First-principles data

formula	system	theory	remark	smallest bond length d(Ta–Ta) [Å]	maximum bond distance r_max(Ta–Ta) [Å]	shortest surface–adsorbate Ta–F distance [Å]	longest Ta–F bond length to the adsorbate [Å]
bare Ta(110)	surface Ta atom (bonded to 10 Ta, and to 2 F of the adsorbate; 0.3 Å above the adsorbate-free surface's top heavy atom; one of 2 alike) beside reacted MoF6 (split into F4Mo (on Ta) and 2 × F (on Ta)), coverage 0.81 per nm²	r²SCAN+rVV10	other products may be lower	2.86	3.44	2.10	2.36